First-principles data

CHF3 on rutile SnO2(110) with a fluorinated surface of 4.7 terminal and 4.7 bridging F per nm², coverage 0.78 × 10¹⁴ cm⁻², molecular state
functional: r2SCAN+rVV10
shortest non-bonded adsorbate F to surface Sn distance: 3.32 Å
largest adsorption-induced change in C-F bond length: 0.015 Å
largest adsorption-induced change in C-H bond length: -0.003 Å

NH3-mediated Si–N bond cleavage in the Si(NH2)3-NH2 cluster model of SiN_x in water, 3 extra explicit H2O, [etchant] = 1 M, associative pathway
functional: ωB97M-V/C-PCM//B3LYP-D4
remark: this method missed its lab check; in ωB97M-V/SMD it lies below a neighboring minimum, so is no barrier from that side
G(TS4) − G(separated reactants) for Si-N cleavage at 25 °C: 65.3 kJ mol⁻¹

unpassivated GaAs(110) surface, etch step *GaCl + HCl(g) → *GaCl-Cl + H (on 1 As), where Cl is shared with Ga (HCl splitting its H-Cl bond; once the site has reacted with 1 HCl), periodic slab with a lateral area of 1.35 nm²
functional: HSE06-D3(BJ)//r2SCAN+rVV10
remark: its k-points omit Γ, so the gap may be too wide; the molecule first splits at other atoms; the saddle covers only a later part of the step
calculated E_gap (thin slab, incl. surface states, TS): 2.04 eV

gaseous VCl2(NEt2), name: dichloro(diethylamido)vanadium
functional: ωB97M-V//ωB97X-D3(BJ)
remark: not checked against measurements; a structure keeps a stray imaginary mode
AEA: 1.85 eV

an O vacancy near the interface of SiO2 on Si(001) (model 3), 5.7 Å into the amorphous SiO2 from interface 1, total charge 0, reaction: Si-Si + a free H atom → Si• + H-Si, or a bridge of H
functional: RPBE
remark: one path at one site in one model; not checked against measurements
saddle-point energy relative to the neutral site and a free H atom: 0.14 eV
final-state energy vs. neutral site plus a gas-phase H atom: -1.12 eV

SiO2(101) (α-cristobalite, 4.9 single silanols/nm²), band of the symmetric C-H stretch of CH3 bonded to N (6 modes per cell) at the reacting site after the step Zn-O-H* + Hf(NMe2)4 → Zn-O-Hf(NMe2)3* + HNMe2 (earlier: ZnMe2 binds at O-H and loses Me as CH4, then H2O replaces the grafted group's Me with OH, releasing CH4), lateral cell size 1.6 nm²
functional: r2SCAN+rVV10
remark: such values missed their lab check in r2SCAN+rVV10; the product may have lower forms
min. harmonic freq. in the band: 2929 cm-1
highest harmonic frequency in the band: 2964 cm-1
harmonic vibrational wavenumber for light polarised along the surface normal: 2942 cm-1
IR frequency in the harmonic approximation, with the E-field along the surface: 2947 cm-1

monoclinic HfO2(001) hydroxylated to 7.6 bridging OH/nm², reaction O-AlMeCl* + H2O → O-AlCl(OH)* + CH4 (co-reactant's ligand exchange; following O-H* + AlMe2Cl → O-AlMeCl* + CH4; the grafted Al is bonded to two O and one OH of the surface), periodic cell with a 1.06 nm² cross section
functional: transition-state theory on r2SCAN+rVV10
remark: this method missed its lab check on barriers; the barrier may be largely the molecule's release from another site
lg(r/s⁻¹) per vacant site for reaction from the gas phase at 300 °C and 1 Torr: 2.8
lg(r/s⁻¹) per vacant site for reaction from the gas phase at 400 °C and 1 Torr: 2.7
log10 k for the surface reaction of the adsorbed reactant (k in s⁻¹, 100 °C): 0.0
log10 k for the surface reaction of the adsorbed reactant (k in s⁻¹, 200 °C): 2.7
log10 k for the surface reaction of the adsorbed reactant (k in s⁻¹, 300 °C): 4.5
log10 k for the surface reaction of the adsorbed reactant (k in s⁻¹, 400 °C): 5.7

H-MoTe2 monolayer on a polar monolayer of CuGaP2Se6, √3×√3 on 1×1 cells, rotated by 30°, the polar layer strained to fit, the polar layer's dipole towards H-MoTe2, which lies on its side with the Cu
functional: rev-vdW-DF2
remark: not checked against measurements; the polarity is only the starting one, as the polar layer doesn't keep both
valence band offset (H-MoTe2's edge minus the polar layer's): -0.058 eV
valence band edge of H-MoTe2 relative to the vacuum below the polar layer: -5.060 eV
conduction band offset (H-MoTe2's edge minus the polar layer's): 0.463 eV
conduction band edge of H-MoTe2 relative to the vacuum below the polar layer: -3.900 eV

bare Cu(100), C atom (bonded to 3 H and N; one of 4 alike) of intact adsorbed SiMe2(NMe2)2, coverage 0.99 per nm²
functional: r2SCAN ΔSCF on r2SCAN+rVV10 geometries
remark: its lab check passed, but had no case like this; the hole is probably overscreened in this small cell
C 1s binding energy (referenced to the Fermi level, calibrated to one measured line): 286.05 eV

Ga2O3 in the amorphous state, one Ne atom, at one cell's bottleneck, in a ring of 6 Ga and 6 O atoms, centred 0.73 Å from the nearest atom of the undisturbed glass, closest contact Ne to Ga 2.31 Å
functional: r2SCAN+rVV10
remark: not checked against measurements; a learned potential made the glass; bonds of the glass change; the barrier is only a lower bound for its path; one of the path's saddles is unconfirmed, so the barrier may be too low; a lower path may be missing
permeation barrier (highest point on the lowest-barrier path through the glass, relative to the free gas): 2.89 eV
diffusion energy barrier ΔE_diff (top of the easiest pathway through the glass, with the lowest-energy site as zero): 2.79 eV
zero-point vibrational energy correction to the permeation barrier height: 0.03 eV

wurtzite aluminium nitride, Be atom occupying an Al lattice site complexed with the Al vacancy, most stable geometry for each charge state
functional: HSE06
remark: the spin is unsure; not checked against measurements
lowest eigenvalue of the elastic dipole tensor in charge state 0 (positive for lattice expansion): 1.4 eV
middle principal value of the elastic dipole tensor Pij at q = 0 (positive = expands the crystal): 1.5 eV
largest eigenvalue of the defect force-dipole tensor at charge 0 (positive when the defect expands the lattice): 4.6 eV

amorphous indium gallium zinc oxide with an atomic ratio of In:Ga:Zn = 1:3:6, O atom (bonded to 2 Ga and 1 Zn; 2.46 Å from the defect) at an O vacancy holding two H (charge 0; as two H on metals; the missing O was bonded to 1 Ga and 3 Zn; nearest metals Ga at 1.6 Å, Zn at 2.1 Å, Zn at 2.2 Å, Zn at 2.7 Å and Zn at 3.4 Å)
functional: HSE06 on r2SCAN geometries
remark: such values missed their lab check; a learned potential made the glass
C_Q(¹⁷O): 4.88 MHz

polar orthorhombic (Pca21) HfO2 with Sn on 6.25% of the cation sites, (001) film at -2% biaxial strain, one quasi-random Hf30Sn2O64 cell, uniform polarization reversal with oxygen crossing the cation planes, through Pbcm
functional: PBEsol
remark: the same calculation in r2SCAN+rVV10 missed its lab check; real films switch at far lower fields
Ec,int from the path's maximum slope, forward direction: 21.5 MV/cm
intrinsic coercive field for backward switching, from the steepest slope of the energy path: 21.4 MV/cm

MoO2Cl2 on a fluorinated bixbyite In2O3(111) slab with 10.1 surface F per nm², coverage 0.56 × 10¹⁴ cm⁻², molecular state
functional: RPBE-D3//r2SCAN+rVV10
remark: not checked against measurements; one of several forms of this termination; at best metastable, as a reacted form is lower in r2SCAN+rVV10
E_ads (negative for stable adsorption): -0.80 eV

amorphous oxide of In and Zn in the atomic ratio 1:3, O atom (bonded to 2 In and 2 Zn at 1.99 to 2.21 Å), no defects, quench #6
functional: r2SCAN with semicore states
remark: such values missed their lab check; a learned potential made the glass
C_Q(¹⁷O): 3.48 MHz

interstitial O near the interface of amorphous Al2O3 on amorphous InGaZnO4, 1.5 Å into the amorphous InGaZnO4 from interface 2, bonded to 1 In + 2 O at charge +2, bonded to 1 Al + 1 Ga + 1 In + 1 Zn at charge -2
functional: HISS
remark: one site in one model; not converged with the cell's size; the same calculation in HSE06 missed its lab check
U_eff (q = +1): 1.00 eV

Si–C bond scission by water in the low-k SiOCH cluster model Si(OH)3–CH3 under aqueous conditions, 4 further explicit waters, in pure water, an alternative to the lowest path found, dissociative path
functional: r2SCAN-D4/SMD//B3LYP-D4
remark: this method missed its lab check; rough, as a constrained structure stands in for a saddle
activation free energy at 25 °C (largest rise from the reactants or any earlier minimum): 180.2 kJ mol⁻¹

titanium monosilicide [Pnma, No. 62], Sc atom occupying a Ti lattice site
functional: RPBE on r2SCAN geometries
remark: not checked against measurements
heat of solution of scandium (references: bulk Sc and bulk Ti): 0.19 eV

reaction Al(N(CH3)2)3* → Al(N(CH3)2)2* + N(CH3)2* on Al/Ni-terminated NiAl(110) precovered with 3.7 PF3 per nm², simulation cell of 1.64 nm² in the surface plane
functional: harmonic transition-state theory on optB88-vdW//rev-vdW-DF2
remark: the same calculation in rev-vdW-DF2 missed its lab check on clean surfaces' barriers; may be too fast, as any rise to the separated fragments isn't counted
log10 of the probability of reaction per impinging gas molecule at 300 °C, provided the layer does not block it: -2.6

La-doped polar orthorhombic ZrO2 (Pca2₁) with La on 6.25% of cation sites and charge-compensating vacancies on 1.56% of O sites, on a (111) polar-phase template at -2% epitaxial strain, in its own energetically favored orientation, one Zr30La2O63 quasirandom configuration
functional: LDA
remark: not checked against measurements
min(apc, bpc, cpc): 5.029 Å
median of the three pseudocubic lattice parameters: 5.061 Å
longest pseudocubic axis: 5.193 Å

amorphous indium gallium zinc oxide with an atomic ratio of In:Ga:Zn = 2:3:1, In atom (bonded to 6 O; to 5 O without the defect; 2.71 Å from the defect) at interstitial H (charge +1; as a hydroxyl; nearest metals Ga at 2.6 Å, Zn at 2.6 Å, In at 2.7 Å, In at 2.7 Å and In at 2.7 Å)
functional: HSE06 on r2SCAN geometries
remark: such values missed their lab check, which had only other elements; a learned potential made the glass; the structure isn't a minimum in HSE06; includes a lasting rearrangement of the glass
C_Q (e²qQ/h) of ¹¹⁵In: -176 MHz

cerium(IV) oxide [Fm-3m, No. 225], cleavage along the (311) plane, fluorite lattice, both fracture surfaces ending in O layers, originally 0.82 Å apart
functional: r2SCAN
remark: not checked against measurements
ideal work of separation W_sep to create two unrelaxed surfaces: 5.61 J/m²
maximum traction under rigid separation: 31.8 GPa
crack opening at the maximum of the traction–separation curve: 0.64 Å
rigid separation energy per cut bond: 0.78 eV

molybdenum monophosphide [P-6m2, No. 187], vacancy-mediated migration of Na, Mo-site species + V_Mo pair, chemical-potential range cut off by elemental precipitation or spontaneous vacancies, stability against other compounds not imposed
functional: optB86b-vdW on r2SCAN geometries
remark: the same calculation in r2SCAN missed its lab check; a structure wasn't relaxed in its final electronic state; diffusion in real samples may be far faster
activation energy for diffusion including vacancy formation in the molybdenum-rich limit: 5.92 eV
activation energy for diffusion including vacancy formation in the phosphorus-rich limit: 4.55 eV

gaseous MoO2, name: molybdenum dioxide
functional: binary-encounter-Bethe (BEB) theory on G0W0 levels//ωB97X-D3(BJ)
remark: not checked against measurements
peak electron-impact TICS: 8.56 Å²
energy of the electron-impact ionisation cross-section maximum: 84 eV